{"formula": "In2BaO4", "sg": "P21/c, no. 14", "case": "(011)-oriented surface, terminated by O (out of BaIn2O2) over BaIn2O (out of BaIn2O2) and 2 O", "xc": "DFT (r2SCAN)", "outward shift δz of outer O atoms with respect to mid-slab [Å]": 0.08}
{"formula": "Zn5V4", "sg": "I4/mmm, no. 139", "case": "(100)-oriented surface, terminated by 2 Zn over V", "xc": "DFT (r2SCAN)", "outward shift δz of outer Zn atoms with respect to mid-slab [Å]": -0.07}
{"formula": "SnTa6Sb", "sg": "Pm-3, no. 200", "case": "(100)-oriented surface, terminated by a half-occupied layer of Ta2Sb over Ta", "xc": "DFT (r2SCAN)", "outward shift δz of outer Ta atoms with respect to mid-slab [Å]": -0.32, "outward shift δz of outer Sb atoms with respect to mid-slab [Å]": -0.01}
{"formula": "AuBiCl6", "sg": "P-1, no. 2", "case": "(101)-oriented surface, terminated by Cl (out of 4 Cl) over Cl, Cl, 3 Cl (out of 4 Cl) and Cl", "xc": "r2SCAN+rVV10", "outward shift δz of outer Cl atoms with respect to mid-slab [Å]": 0.21}
{"formula": "VCr2Te4", "sg": "C2/m, no. 12", "case": "(20-1)-oriented surface, terminated by Te over Cr, Te and V", "xc": "DFT (r2SCAN)", "outward shift δz of outer Te atoms with respect to mid-slab [Å]": 0.04}
{"formula": "AgSbTe2", "sg": "R-3m", "case": "(10-11) surface, ending in half a plane of Sb over Te", "xc": "r2SCAN+rVV10", "outward shift δz of outer Sb atoms with respect to mid-slab [Å]": -0.24}
{"formula": "RuSrO4", "sg": "I41/a, no. 88", "case": "(101)-oriented surface, terminated by O over O, Ru and O", "xc": "DFT (r2SCAN)", "outward shift δz of outer O atoms with respect to mid-slab [Å]": -0.04}
{"formula": "PdGdKO3", "sg": "C2/m, no. 12", "case": "(001)-oriented surface, terminated by K over O", "xc": "DFT (r2SCAN)", "outward shift δz of outer K atoms with respect to mid-slab [Å]": -0.20}
{"formula": "Sr2NbO3N", "sg": "Cmcm", "case": "(100) surface, ending in O over Sr", "xc": "DFT (r2SCAN)", "outward shift δz of outer O atoms with respect to mid-slab [Å]": -0.03}
{"formula": "Y2SnTe4", "sg": "C2/m", "case": "(40-1) surface, ending in half a plane of Sn over Te", "xc": "r2SCAN+rVV10", "outward shift δz of outer Sn atoms with respect to mid-slab [Å]": -0.27}
{"formula": "HfGe2O6", "sg": "C2/c", "case": "(100) surface, ending in O over Ge, O and O", "xc": "DFT (r2SCAN)", "outward shift δz of outer O atoms with respect to mid-slab [Å]": 0.05}
{"formula": "V2Ca3O8", "sg": "C2/m, no. 12", "case": "(201)-oriented surface, terminated by O over 2 O", "xc": "DFT (r2SCAN)", "outward shift δz of outer O atoms with respect to mid-slab [Å]": 0.22}
{"formula": "NaCl-type YbS", "case": "(111)-oriented surface, terminated by a half-occupied layer of S over Yb", "xc": "DFT (r2SCAN)", "outward shift δz of outer S atoms with respect to mid-slab [Å]": -0.15}
{"formula": "Au3Sc", "sg": "Pmmn, no. 59", "case": "(010)-oriented surface, terminated by a half-occupied layer of ScAu over 2 Au", "xc": "DFT (r2SCAN)", "outward shift δz of outer Sc atoms with respect to mid-slab [Å]": -0.28, "outward shift δz of outer Au atoms with respect to mid-slab [Å]": -0.12}
{"formula": "L21 VFe2Si", "case": "(100)-oriented surface, terminated by a half-occupied layer of VSi over 2 Fe", "xc": "DFT (r2SCAN)", "outward shift δz of outer V atoms with respect to mid-slab [Å]": 0.11, "outward shift δz of outer Si atoms with respect to mid-slab [Å]": 0.01}
{"formula": "ErLiO2", "sg": "I41/amd, no. 141", "case": "(103)-oriented surface, terminated by Er over O", "xc": "DFT (r2SCAN)", "outward shift δz of outer Er atoms with respect to mid-slab [Å]": -0.22}
{"formula": "MgSrB2O5", "sg": "P21/c, no. 14", "case": "(10-1)-oriented surface, terminated by O over a half-occupied layer of B4O4, O, O and Mg", "xc": "DFT (r2SCAN)", "outward shift δz of outer O atoms with respect to mid-slab [Å]": -0.84}
{"formula": "Ga5Co4Mn", "sg": "P4/mmm, no. 123", "case": "(001)-oriented surface, terminated by a half-occupied layer of Mn over Ga", "xc": "DFT (r2SCAN)", "outward shift δz of outer Mn atoms with respect to mid-slab [Å]": -0.04}
{"formula": "Ba3BPS7", "sg": "Pnma, no. 62", "case": "(001)-oriented surface, terminated by 2 S over P", "xc": "r2SCAN+rVV10", "outward shift δz of outer S atoms with respect to mid-slab [Å]": -0.27}
{"formula": "In4HgP4S", "sg": "R3m, no. 160", "case": "(11-20)-oriented surface, terminated by In4HgP4S over In4HgP4S", "xc": "r2SCAN+rVV10", "outward shift δz of outer In atoms with respect to mid-slab [Å]": -0.43, "outward shift δz of outer P atoms with respect to mid-slab [Å]": 0.25, "outward shift δz of outer Hg atoms with respect to mid-slab [Å]": -0.65, "outward shift δz of outer S atoms with respect to mid-slab [Å]": 0.08}
{"formula": "Mg3Pt", "sg": "P63/mmc", "case": "(10-10) surface, ending in half a plane of Mg over Mg2Pt", "xc": "DFT (r2SCAN)", "outward shift δz of outer Mg atoms with respect to mid-slab [Å]": -0.09}
{"formula": "BiGd6O12", "sg": "R-3, no. 148", "case": "(0001)-oriented surface, terminated by 3 O over 3 O and 3 Gd", "xc": "DFT (r2SCAN)", "outward shift δz of outer O atoms with respect to mid-slab [Å]": -0.11}
{"formula": "Ti2CaSrO6", "sg": "Pmc21, no. 26", "case": "(210)-oriented surface, terminated by O over O, O and SrCaTi2", "xc": "DFT (r2SCAN)", "outward shift δz of outer O atoms with respect to mid-slab [Å]": 0.33}
{"formula": "AgYBaO3", "sg": "P21/m, no. 11", "case": "(10-1)-oriented surface, terminated by O over YO", "xc": "DFT (r2SCAN)", "outward shift δz of outer O atoms with respect to mid-slab [Å]": -0.08}